Within r2SCAN+D3(BJ), a neutral Nb antisite on the Te site (Nb_Te) in Nb₂Te in No. 129 (24-atom supercell, Te-rich conditions) is found to have a formation energy of 3.11 eV.
Rh₂PdSi₂(101) in No. 127 (10.3 Å thin film) was studied in HISS, where its calculated band gap E_g equals 0.00 eV.
Within HSE, the (100) surface of LaIrSbO in P4/nmm (6.3 Å film) is found to have an electronic density of states near the Fermi level (within about 0.2 eV) of 0.370 states/eV per atom.
Within r²SCAN, WTi₂O₆(101̄0) in No. 162 (12.9 Å thin film) is found to have a γ_surf of 1.49 J m-2.
NaAlSi in No. 129 was studied in DFT-LDA, where its electronic density of states near the Fermi level (within about 0.4 eV) equals 0.156 states/eV per atom.
KBaSb(110) in No. 216 (17.3 Å thin film) was studied in GGA-PBEsol, where its E_vac − E_VBM equals 3.07 eV.
Within r²SCAN, Au₅Zn₄Al in No. 123 is found to have a lattice constant a of 3.175 angstrom, a unit-cell parameter c of 15.57 angstrom, a D_calc of 13.48 g/cm³, a ⟨d_NN⟩ of 2.720 angstrom and a minimum atomic pair distance r_min of 2.718 angstrom.
A neutral S antisite on the Te site (S_Te) in a sheet of Bi₂STeI₂ (periodic cell with 36 atoms) was studied in r²SCAN, where its calculated largest spacing between adjacent energy levels near the Fermi level equals 1.748 eV and its calculated gap between the highest occupied and lowest unoccupied levels equals 1.748 eV.